Simulation summary

gallium nitride GaN, Li–Li defect pair (Li_i–Li_Ga), charge 0, spin 1/2, about Cs symmetry, nucleus: Ga with 4 N at 1.93 to 1.96 Å, 1.94 Å from the atom with the most spin by r2SCAN on HSE06 geometries (remark: the isotropic part lacks core polarization; in a test radical the isotropic part was over 25% off the all-electron value) -> isotropic ⁶⁹Ga hyperfine coupling a -83.8 MHz, axial ⁶⁹Ga hyperfine coupling b (A∥ = a + 2b) -1.94 MHz
beta-Ga2O3, Br at the O position, charge +2, spin 1/2, on the O site with 3 Ga at a mean 1.91 Å, about C1 symmetry, nucleus: Ga with 5 O at 1.90 to 2.07 Å and 1 Br at 2.49 Å, 3.83 Å from the atom with the most spin by hybrid DFT (HSE06) (remark: this charge is never the stable one; the isotropic part lacks core polarization) -> isotropic ⁶⁹Ga hyperfine coupling a -9.22 MHz, axial ⁶⁹Ga hyperfine coupling b (A∥ = a + 2b) 0.27 MHz